## K2PbPuSe4 (P2/m)
r²SCAN+rVV10 results
DOS effective mass m_d* of the conduction band: 5.7 mₑ
conduction-band effective DOS at room temperature: 3.4e+20 per cm³
separation between the lowest conduction band and the next one of the same spin: 0.07 eV
effective mass of holes: 1.1 mₑ
density of states effective mass of holes: 1.4 mₑ
effective DOS N_v (T = 300 K): 4.1e+19 per cm³

## tetragonal U2Cs3SCl10 (I4/mmm)
r²SCAN+U results
DOS effective mass m_d* of the conduction band: 4.8 mₑ
conduction-band effective DOS at room temperature: 2.7e+20 per cm³
separation between the lowest conduction band and the next one of the same spin: 0.20 eV
separation between the spin-up and spin-down conduction band minima: 1.00 eV
effective mass of holes: 20 mₑ
density of states effective mass of holes: 9.2 mₑ

## SrLu2S4 (Pnma)
r²SCAN results
DOS effective mass m_d* of the conduction band: 0.55 mₑ
conduction-band effective DOS at room temperature: 1e+19 per cm³
energy of the next conduction band above the lowest one: 0.34 eV
effective mass of holes: 0.87 mₑ
density of states effective mass of holes: 1.3 mₑ
effective DOS N_v (T = 300 K): 3.9e+19 per cm³

## rhombohedral Cu2Ti3NbP6O24 (R3)
r²SCAN+U results
DOS effective mass m_d* of the conduction band: 16 mₑ
conduction-band effective DOS at room temperature: 1.5e+21 per cm³
separation between the lowest conduction band and the next one of the same spin: 0.01 eV
separation between the spin-up and spin-down conduction band minima: 0.02 eV
density of states effective mass of holes: 12 mₑ
effective DOS N_v (T = 300 K): 1e+21 per cm³